Computed values

Crystal; Case; Method; Remark; Result
non-crystalline Al2O3 with an areal fluorine density of 7.2 atoms nm⁻²; MoOCl4 adsorbed, in-plane cell area 1.11 nm²; transition-state theory on optB88-vdW//r2SCAN+rVV10; "not checked against measurements; includes a rearrangement of the surface; one patch of a glass that a learned potential made; the slab has a lower form"; "Arrhenius parameter E_a of molecular desorption at 250 °C 1.18 eV; log10(k_des/s⁻¹) for molecular desorption at 150 °C 3.2; log10(k_des/s⁻¹) for molecular desorption at 250 °C 5.9; log10(k_des/s⁻¹) for molecular desorption at 350 °C 7.7; log10(k_des/s⁻¹) for molecular desorption at 450 °C 9.0"
a-Si3N4 with 4.3 NH2/nm² and 4.3 NH/nm²; "HfCl4 adsorbed on a full inhibitor layer of butylamine (bound by BuNH2 → C4H11N*; 1.7 per nm²), less one molecule per cell,, in-plane cell area 1.16 nm²"; transition-state theory on optB88-vdW//r2SCAN+rVV10; "not checked against measurements; one patch of a glass that a learned potential made; the slab has a lower form; with estimated vibrations"; "Arrhenius parameter E_a of molecular desorption at 250 °C 2.69 eV; log10(k_des/s⁻¹) for molecular desorption at 150 °C -13.2; log10(k_des/s⁻¹) for molecular desorption at 250 °C -7.1; log10(k_des/s⁻¹) for molecular desorption at 350 °C -2.9"
methylated amorphous SiO2 (a model of SiOCH), with 2.8 Si-CH3 and 1.4 OH per nm²; CF3COOH adsorbed, 1.45 nm² cell; transition-state theory on r2SCAN+rVV10; "not checked against measurements; one patch of a glass that a learned potential made; the slab may have a lower form"; "Arrhenius parameter E_a of molecular desorption at 250 °C 0.73 eV; log10(ν_des / s⁻¹) for desorption of the intact molecule at 250 °C 17.5; log10(k_des/s⁻¹) for molecular desorption at 150 °C 8.8; log10(k_des/s⁻¹) for molecular desorption at 250 °C 10.4; log10(k_des/s⁻¹) for molecular desorption at 350 °C 11.6; log10(k_des/s⁻¹) for molecular desorption at 450 °C 12.4"
clean Ru(0001); "HfCl4 adsorbed on a full inhibitor layer of butylamine (bound by BuNH2 → C4H10N* + ½ H2; 2.5 per nm²), in-plane cell area 1.57 nm²"; transition-state theory on optB88-vdW//r2SCAN+rVV10; "not checked against measurements; with estimated vibrations"; "Arrhenius parameter E_a of molecular desorption at 250 °C 0.98 eV; log10(k_des/s⁻¹) for molecular desorption at 150 °C 5.9; log10(k_des/s⁻¹) for molecular desorption at 250 °C 8.2; log10(k_des/s⁻¹) for molecular desorption at 350 °C 9.7"
bare W(110); "tetrakis(dimethylamido)hafnium adsorbed on a full inhibitor layer of aniline (bound by aniline → C6H6N* + ½ H2; 2.0 per nm²), less one molecule per cell,, 1.48 nm² cell"; transition-state theory on rev-vdW-DF2//r2SCAN+rVV10; "not checked against measurements; with estimated vibrations"; "Arrhenius parameter E_a of molecular desorption at 250 °C 2.11 eV; log10(k_des/s⁻¹) for molecular desorption at 150 °C -1.4; log10(k_des/s⁻¹) for molecular desorption at 250 °C 3.4; log10(k_des/s⁻¹) for molecular desorption at 350 °C 6.6"
amorphous HfO2 with 6.7×10¹⁴ OH/cm²; isopropoxodimethylaluminium adsorbed, in-plane cell area 1.19 nm²; transition-state theory on optB88-vdW//r2SCAN+rVV10; "not checked against measurements; includes a rearrangement of the surface; one patch of a glass that a learned potential made"; "Arrhenius parameter E_a of molecular desorption at 250 °C 2.54 eV; log10(k_des/s⁻¹) for molecular desorption at 150 °C -9.5; log10(k_des/s⁻¹) for molecular desorption at 250 °C -3.6; log10(k_des/s⁻¹) for molecular desorption at 350 °C 0.3; log10(k_des/s⁻¹) for molecular desorption at 450 °C 3.1"
clean Mo(110); "triethylaluminium adsorbed on a full inhibitor layer of (dimethylamino)trimethylsilane (bound by SiMe3(NMe2) → SiC5H14N* + ½ H2; 2.0 per nm²), in-plane cell area 1.54 nm²"; transition-state theory on optB88-vdW//r2SCAN+rVV10; "not checked against measurements; the inhibitors move aside, over an unknown barrier; with estimated vibrations"; "Arrhenius parameter E_a of molecular desorption at 250 °C 1.11 eV; log10(k_des/s⁻¹) for molecular desorption at 150 °C 6.6; log10(k_des/s⁻¹) for molecular desorption at 250 °C 9.2; log10(k_des/s⁻¹) for molecular desorption at 350 °C 10.9"